First-principles data

NF3 (#198), element: F, hole: whole; r2SCAN, with a whole hole; first inflection point of the F K-edge with a full core hole: 686.7 eV; photon energy of the first F K-edge NEXAFS peak (FCH): 687.0 eV; σ_abs at the first F K-edge XAS peak (FCH): 2.516 Mb; F K-edge XANES main peak position with a full core hole: 687.0 eV